r2SCAN on r2SCAN+rVV10 geometries run on isolated slab with 6 metal-atom layers built from bulk P21/c HfO2 in the (001) orientation, 2×1 cell, bare, doped with 1 Ca for Hf and 1 O vacancy per 53 Å² cell, dopants in the outermost cation layer (remark: the same calculation in r2SCAN+rVV10 missed its lab check) finished: E_seg of Ca from mid-film, negative = favorable = -2.542 eV per Ca